DFT results

* ZrAsSe in #71: r2SCAN volume 21 A^3/atom
* Hg3Ti6N4 in P63/mmc: r2SCAN formation energy per atom -1.3 eV per atom